Relaxed structures from a DFT study of a free-standing (100) film of 8 cation layers cut from tetragonal (P42/nmc) ZrO2; indexed on a 3.6 × 3.6 × 5.2 Å cell, with 2 × (O replaced by 2 F) on each face per 37 Å² cell

They can include metastable forms, forms that only their symmetry keeps from distorting, and reference structures, such as a clean host or a free molecule. Many lattices were held, and may come from another functional. Learned potentials proposed many of the starting structures, and made any amorphous part.

A film (8 F, 28 O and 16 Zr atoms), relaxed in r2SCAN+rVV10:
52
Lattice="5.2038 0 0 0 7.1895 0 0 0 30.5" pbc="T T F"
F 2.877 3.385 6.981
F 1.812 6.83 7.129
F 3.851 1.439 8.582
F 0.709 4.607 8.591
Zr 2.435 3.465 8.811
Zr 2.401 7.178 8.891
O 1.309 1.794 9.116
O 3.345 5.355 9.113
O 0.964 6.773 10.282
O 3.762 3.198 10.423
Zr 4.874 5.204 10.48
Zr 5.19 1.641 10.682
O 3.699 0.116 10.799
O 1.118 3.689 10.898
O 1.328 1.469 12.224
O 3.931 5.103 12.288
Zr 2.512 3.518 12.413
Zr 2.684 7.114 12.598
O 3.922 1.935 12.694
O 1.435 5.496 12.755
O 1.353 3.318 14.112
O 4.034 6.98 14.125
Zr 0.085 5.334 14.273
Zr 5.153 1.779 14.361
O 1.384 0.216 14.524
O 3.982 3.759 14.554
O 3.822 1.635 15.945
O 1.217 5.177 15.978
Zr 2.652 3.613 16.139
Zr 2.516 0.059 16.228
O 1.249 2.074 16.39
O 3.771 5.603 16.374
O 1.167 7.086 17.747
O 3.883 3.459 17.806
Zr 5.121 5.468 17.902
Zr 0.09 1.875 18.089
O 3.874 0.29 18.211
O 1.272 3.924 18.278
O 1.483 1.704 19.603
O 4.106 5.278 19.7
Zr 2.616 3.752 19.819
Zr 2.931 0.189 20.019
O 4.043 2.195 20.077
O 1.638 5.81 20.22
O 4.459 0.037 21.387
O 1.291 3.598 21.384
Zr 0.199 5.405 21.61
Zr 0.166 1.927 21.69
F 1.892 0.786 21.91
F 3.951 3.955 21.918
F 0.786 5.754 23.372
F 4.926 2.01 23.519
